First-principles data

Within RPBE on rescaled r2SCAN geometries, a freestanding (110) thin film (t = 0.7 nm) of Nb (Im-3m, cubic) (3 atomic layers) is found to have a density of states at the Fermi level of 1.32 states/(eV atom). Antisite disorder in Al8Mo3 (C2/m) (long-range order parameter 0.75, where 1 is ordered and 0 random) was studied in LDA on PBEsol geometries (remark: a cell changed shape, which a film might not allow), where its density of states at the Fermi level equals 0.38 states/(eV atom) and its energy above the perfect crystal equals 0.141 eV/atom. Within RPBE on rescaled r2SCAN geometries, a freestanding (111) thin film (t = 0.47 nm) of Ag (Fm-3m, cubic) (2 atomic layers) is found to have a density of states at the Fermi level of 0.304 states/(eV atom). A random distribution of C on the N sublattice of TaN (Fm-3m, cubic) (12.0 per 100 lattice sites, or 24% of the N sites) was studied in PBEsol (remark: the perfect host distorts too), where its density of states at the Fermi level equals 0.32 states/(eV atom). A freestanding (100) thin film (t = 0.71 nm) of CoSi2 (Fm-3m, cubic) (5 atomic layers, both faces Si-terminated, with 7.1 O atoms/nm² adsorbed in an ordered layer on the top face) was studied in RPBE on rescaled r2SCAN geometries, where its density of states at the Fermi level (per atom of the conductor) equals 0.459 states/(eV atom). Within r2SCAN, a freestanding (110) thin film (t = 0.45 nm) of MoSi2 (I4/mmm, tetragonal) (2 atomic layers) is found to have a density of states at the Fermi level of 0.555 states/(eV atom). A free-standing [100] nanowire (d = 0.78 nm) of CoAl (Pm-3m, cubic) (12 atoms per repeat, as Al6Co6) was studied in RPBE on rescaled PBEsol geometries, where its density of states at the Fermi level equals 0.671 states/(eV atom). Within LDA on PBEsol geometries, randomly located ruthenium vacancy defects (V_Ru) in Ru2Al3 (I4/mmm, tetragonal) (3.0 per 100 lattice sites, or 8% of the Ru sites) is found to have a density of states at the Fermi level of 0.31 states/(eV atom). Within r2SCAN, a freestanding (110) thin film (t = 0.63 nm) of RhAl (Pm-3m, cubic) (3 atomic layers, with 8 O atoms/nm² adsorbed in an ordered layer on the top face) is found to have a density of states at the Fermi level (per atom of the conductor) of 0.449 states/(eV atom). Within RPBE on rescaled r2SCAN geometries, a freestanding (111) thin film (t = 0.62 nm) of Cu (Fm-3m, cubic) (3 atomic layers, with 9 O atoms/nm² adsorbed in an ordered layer on the top face) (remark: functionals differ widely on its moments) is found to have a density of states at the Fermi level (per atom of the conductor) of 0.669 states/(eV atom). A random distribution of Cu on the Ru sublattice of RuAl (Pm-3m, cubic) (2.8 per 100 lattice sites, or 6% of the Ru sites) was studied in r2SCAN on PBEsol geometries, where its density of states at the Fermi level equals 0.70 states/(eV atom). A freestanding (100) thin film (t = 2.33 nm) of TiN (Fm-3m, cubic) (11 atomic layers) was studied in RPBE on rescaled r2SCAN geometries, where its density of states at the Fermi level equals 0.412 states/(eV atom).